Calculated properties

With r2SCAN, we obtain for an O atom (bonded to 2 Ga and 1 Zn; 3.57 Å from the defect) at interstitial H (charge -1; as a hydroxyl; nearest metals Zn at 2.5 Å, Ga at 2.7 Å, Zn at 2.7 Å, In at 2.8 Å and Zn at 2.8 Å) in amorphous InGaZnO4 (remark: not checked against measurements; a learned potential made the glass; metals trap two of the electrons, and in HSE06 such forms are almost never as stable as charge +1; includes a lasting rearrangement of the glass; without the cell's charged background, about 0.2 eV higher per unit of positive charge; with the core hole its sign may differ) an O 1s BE shift (initial state only) vs. mean O BE of the defect-free film of -0.19 eV and a defect-induced initial-state shift in the O 1s binding energy of the same atom of 0.14 eV. Calculations on an O atom (bonded to 4 In; 3.38 Å from the defect) at an O vacancy holding two H (charge +2; as one H on metal and a hydroxyl; the missing O was bonded to 2 In and 2 Ga; nearest metals Ga at 2.0 Å, In at 2.2 Å, Ga at 2.2 Å, In at 2.7 Å and Ga at 3.4 Å) in indium gallium oxide (amorphous, 3 In per 1 Ga) with r2SCAN (remark: not checked against measurements; a learned potential made the glass; without the cell's charged background, about 0.2 eV higher per unit of positive charge; with the core hole its sign may differ) yield an O 1s BE shift (initial state only) vs. mean O BE of the defect-free film of 0.30 eV and a defect-induced initial-state shift in the O 1s binding energy of the same atom of 0.28 eV. Calculations on an O atom (bonded to 2 Ga and 2 Zn; 2.07 Å from the defect) at interstitial H (charge +1; as a hydroxyl; nearest metals Zn at 2.4 Å, Zn at 2.5 Å, Ga at 2.6 Å, Zn at 2.7 Å and In at 2.7 Å) in amorphous indium gallium zinc oxide with an atomic ratio of In:Ga:Zn = 1:3:2 with r2SCAN (remark: not checked against measurements; a learned potential made the glass; without the cell's charged background, about 0.2 eV higher per unit of positive charge; with the core hole its sign may differ) yield an O 1s BE shift (initial state only) vs. mean O BE of the defect-free film of 0.52 eV and a defect-induced initial-state shift in the O 1s binding energy of the same atom of 0.24 eV.